{"compound": "Ag₃Ga₂Mg", "space_group": "Cmmm, no. 65", "method": "DFT (r2SCAN)", "unscreened plasma energy of free electrons [eV]": 7.68, "least unscreened plasma energy over polarisations [eV]": 7.32, "lowest plasmon [eV]": 10.60, "plasmonic quality −ε1/ε2 at 633 nm": 1.0, "sunlight absorbed by an opaque piece [%]": 22, "daylight through a 10 nm film [%]": 21}
{"compound": "type-II clathrate CsNa₂Si₁₇", "method": "DFT (r2SCAN)", "unscreened plasma energy of free electrons [eV]": 2.11, "lowest plasmon [eV]": 15.21, "sunlight absorbed by an opaque piece [%]": 62, "daylight through a 10 nm film [%]": 64, "mean interband ε2 from 800 to 2500 nm": 14}
{"compound": "Cu₂GaPd", "space_group": "P4/mmm, no. 123", "method": "DFT (r2SCAN)", "unscreened plasma energy of free electrons [eV]": 7.14, "least unscreened plasma energy over polarisations [eV]": 6.31, "lowest plasmon [eV]": 14.98, "plasmonic quality −ε1/ε2 at 633 nm": 0.47, "sunlight absorbed by an opaque piece [%]": 30, "daylight through a 10 nm film [%]": 30}
{"compound": "AuGa₆Pd₅", "space_group": "Cmmm, no. 65", "method": "DFT (r2SCAN)", "unscreened plasma energy of free electrons [eV]": 6.94, "least unscreened plasma energy over polarisations [eV]": 6.68, "lowest plasmon [eV]": 13.09, "plasmonic quality −ε1/ε2 at 633 nm": 0.61, "sunlight absorbed by an opaque piece [%]": 30, "daylight through a 10 nm film [%]": 32}
{"compound": "CaPt4Ga6", "space_group": "P-6m2", "method": "DFT (r2SCAN)", "unscreened plasma energy of free electrons [eV]": 5.07, "least unscreened plasma energy over polarisations [eV]": 4.09, "lowest plasmon [eV]": 15.01, "plasmonic quality −ε1/ε2 at 633 nm": 0.81, "sunlight absorbed by an opaque piece [%]": 30, "daylight through a 10 nm film [%]": 31}
{"compound": "AlGe₂Sc₂", "space_group": "P4/mbm, no. 127", "method": "DFT (r2SCAN)", "unscreened plasma energy of free electrons [eV]": 3.05, "least unscreened plasma energy over polarisations [eV]": 2.91, "lowest plasmon [eV]": 16.49, "sunlight absorbed by an opaque piece [%]": 47, "daylight through a 10 nm film [%]": 17, "width of hyperbolic range [eV]": 0.00}
{"compound": "CaGa₄Pd₆", "space_group": "P6̄m2, no. 187", "method": "DFT (r2SCAN)", "unscreened plasma energy of free electrons [eV]": 3.99, "least unscreened plasma energy over polarisations [eV]": 3.89, "plasmonic quality −ε1/ε2 at 633 nm": 0.37, "sunlight absorbed by an opaque piece [%]": 38, "daylight through a 10 nm film [%]": 29, "width of hyperbolic range [eV]": 0.00}
{"compound": "AgCu₃Ge₄Sr₂", "space_group": "P4̄m2, no. 115", "method": "DFT (r2SCAN)", "unscreened plasma energy of free electrons [eV]": 5.60, "least unscreened plasma energy over polarisations [eV]": 4.82, "lowest plasmon [eV]": 13.26, "plasmonic quality −ε1/ε2 at 633 nm": 1.1, "sunlight absorbed by an opaque piece [%]": 34, "daylight through a 10 nm film [%]": 50}
{"compound": "AsBaGaIr₂", "space_group": "I4mm, no. 107", "method": "DFT (r2SCAN)", "unscreened plasma energy of free electrons [eV]": 3.01, "least unscreened plasma energy over polarisations [eV]": 2.58, "lowest plasmon [eV]": 6.98, "sunlight absorbed by an opaque piece [%]": 53, "daylight through a 10 nm film [%]": 32, "width of hyperbolic range [eV]": 0.00}
{"compound": "AgAlYZn", "space_group": "F4̄3m, no. 216", "method": "DFT (r2SCAN)", "unscreened plasma energy of free electrons [eV]": 5.82, "lowest plasmon [eV]": 13.40, "interband onset [eV]": 0.41, "plasmonic quality −ε1/ε2 at 633 nm": 0.08, "sunlight absorbed by an opaque piece [%]": 41, "daylight through a 10 nm film [%]": 19}
{"compound": "C₂FY₄", "space_group": "Imma, no. 74", "method": "DFT (r2SCAN)", "unscreened plasma energy of free electrons [eV]": 2.86, "least unscreened plasma energy over polarisations [eV]": 2.56, "lowest plasmon [eV]": 12.63, "sunlight absorbed by an opaque piece [%]": 66, "daylight through a 10 nm film [%]": 52, "width of hyperbolic range [eV]": 0.00}
{"compound": "Ca2LaBi5", "space_group": "I4/mmm", "method": "r²SCAN+rVV10", "unscreened plasma energy of free electrons [eV]": 4.84, "least unscreened plasma energy over polarisations [eV]": 4.28, "lowest plasmon [eV]": 12.07, "plasmonic quality −ε1/ε2 at 633 nm": 0.29, "sunlight absorbed by an opaque piece [%]": 41, "daylight through a 10 nm film [%]": 30}
{"compound": "La2MgRh4Ge3", "space_group": "P-4m2", "method": "DFT (r2SCAN)", "unscreened plasma energy of free electrons [eV]": 3.65, "least unscreened plasma energy over polarisations [eV]": 3.19, "lowest plasmon [eV]": 14.47, "sunlight absorbed by an opaque piece [%]": 44, "daylight through a 10 nm film [%]": 24, "width of hyperbolic range [eV]": 0.00}
{"compound": "SrCa4Pd", "space_group": "Immm", "method": "DFT (r2SCAN)", "unscreened plasma energy of free electrons [eV]": 2.65, "least unscreened plasma energy over polarisations [eV]": 2.46, "lowest plasmon [eV]": 4.48, "width of clear window above plasmon [eV]": 0.00, "plasmonic quality −ε1/ε2 at 633 nm": 1.8, "sunlight absorbed by an opaque piece [%]": 28}
{"compound": "Ag₂BaY", "space_group": "P4/mmm, no. 123", "method": "DFT (r2SCAN)", "unscreened plasma energy of free electrons [eV]": 4.37, "lowest plasmon [eV]": 9.57, "sunlight absorbed by an opaque piece [%]": 43, "daylight through a 10 nm film [%]": 42, "width of hyperbolic range [eV]": 0.00, "mean interband ε2 from 800 to 2500 nm": 21}
{"compound": "AuInMgSc", "space_group": "F4̄3m, no. 216", "method": "DFT (r2SCAN)", "unscreened plasma energy of free electrons [eV]": 5.55, "lowest plasmon [eV]": 12.22, "plasmonic quality −ε1/ε2 at 633 nm": 0.01, "sunlight absorbed by an opaque piece [%]": 40, "daylight through a 10 nm film [%]": 31, "mean interband ε2 from 800 to 2500 nm": 27}